DFT results

Zn3P2S8 (space group P-4n2, #118), Li atom occupying a Zn lattice site, Wyckoff site 2a, x = 0, y = 0, z = 0; r2SCAN with HSE06 band edges (remark: further charges may be stable); ZPL of the conduction-band-to-defect transition (initial charge state 0): 2.82 eV; lattice reorganization energy λ (e⁻ capture, initial q = 0): 0.69 eV; average phonon energy ⟨ħω⟩ for electron trapping at a defect of charge 0: 35 meV; lower bound to the Huang-Rhys S factor for electron capture at a centre in charge state 0: 19.9; classical ΔEb for nonradiative electron capture at charge 0: 1.62 eV; PL peak position for radiative electron capture by the 0 charge state: 2.12 eV